DFT results

1. HfTiSSe3 (P3m1): vdW-DF-cx density of electronic states g(E) within roughly 0.4 eV on either side of the Fermi level 0.219 states/eV per atom
2. GaB2N2As (Cm), (010) face, 9.1 Å film: PBE0@PBE (remark: doubtful: the cells may differ in a second way, such as a distortion that only some of them made, so their differences needn't come from the stated change) calculated minimum direct band gap 2.970 eV
3. tetragonal germanium dioxide, (001) face, 4.4 Å film: rigid-ion Morse (force field) surface energy σ 2.82 J/m²
4. Al2AsSb (Cm): PBEsol cell volume per atom 26.0 A^3/atom
5. TiRu2Cu (P4/mmm), (110) surface, 6.5 Å film: PW91 density of electronic states g(E) within roughly 0.2 eV on either side of the Fermi level 1.145 states/eV per atom
6. In2GaAsP2 (Cc), (010) face, 18.5 Å film: PET-MAD-S 1.6 (machine-learned potential) surface energy σ 0.66 J/m²
7. HfNiSi4 (R-3m), (11-20) face, 3.7 Å film: PBEsol mean NN distance 2.322 angstrom, slab thickness between the outermost nuclei 2.058 angstrom, smallest interatomic separation 2.240 angstrom
8. ZrTaCN (R3m), (11-20) face, 6.4 Å film: PBE WF 3.48 eV
9. YNbO4 (yttrium niobate) (P2/c), (010) face, 10.8 Å film: PBEsol EA 3.88 eV
10. Pb5SnO6 (Pm): rVV10 cell parameter a 6.392 angstrom, unit-cell edge length b 4.106 angstrom, unit-cell edge length c 9.401 angstrom, crystal density 8.470 g cm⁻³, mean NN distance 2.297 angstrom, lattice angle β of the conventional cell 96.41 degrees
11. ThIrCd (P-62m): PBEsol density of electronic states g(E) within roughly 0.4 eV on either side of the Fermi level 0.705 states/eV per atom
12. 1T-titanium ditelluride (P-3m1), I_Te defect, 1 in 18: LDA density of electronic states g(E) within roughly 0.4 eV on either side of the Fermi level 0.524 states/eV per atom